First-principles data

Calculations on orthorhombic Sr2Ir2CuSi3 (010) (space group Amm2) (6.3 Å slab) with HSE yield an electron work function of 3.70 eV.
Calculations on the (110) surface of RuB (space group I41md) (9.0 Å film) with GGA-PBEsol yield an electron work function of 4.36 eV.
Calculations on tetragonal IrPt (100) (space group P4/nmm) (9.6 Å slab) with GGA-PBEsol yield an electron work function of 5.14 eV.
With r2SCAN+rVV10, we obtain for the (11-20) surface of Co6PdNi (space group P3m1) (5.0 Å film) an electron work function of 4.60 eV.
Calculations on rhombohedral Pt4Ag (10-11) (space group R-3m) (7.2 Å slab) with GGA-PBEsol yield an electron work function of 5.53 eV.
With GGA-PBEsol, we obtain for a (111) film of DyAl3 (about 7 Å thick) an electron work function of 3.83 eV.
With HSE, we obtain for orthorhombic CaCuAl (100) (space group Pnma) (3.5 Å slab) (remark: doubtful) an electron work function of 3.11 eV.
With DFT-LDA, we obtain for a (110)-oriented film of LaYAgCu (thickness: approx. 8 Å) an electron work function of 3.39 eV.
Calculations on monoclinic Y6P5As (010) (space group C2/m) (11.9 Å slab) with GAM yield an electron work function of 3.71 eV.
Calculations on a (110)-oriented film of DyAl (thickness: approx. 10 Å) with GGA-PBEsol yield an electron work function of 3.22 eV.
Calculations on a (100)-oriented film of SrPdAuAs2 (~9 Å thick, indexed on the ordered crystal's axes, outermost Au replaced by Ag) with r²SCAN yield an electron work function of 4.02 eV.
Calculations on tetragonal WMo2O6 (100) (space group P42/mnm) (4.9 Å slab) with HSE03 yield an electron work function of 4.85 eV.
Calculations on a 2D sheet of monoclinic HfSnSSe3 (space group Pm) (1L nanosheet) with DFT-LDA (remark: doubtful) yield an electron work function of 6.20 eV.
With HSE, we obtain for a (11-20)-oriented film of ScVB4 (about 8 Å thick, with lutetium in place of the outermost scandium) an electron work function of 4.23 eV.
Calculations on tetragonal CrCo5Ga4 (110) (space group P4/mmm) (8.0 Å slab) with r²SCAN (remark: doubtful) yield an electron work function of 4.61 eV.
Calculations on the (100) surface of SrPdSb (space group I41md) (11.2 Å film) with HSE yield an electron work function of 3.48 eV.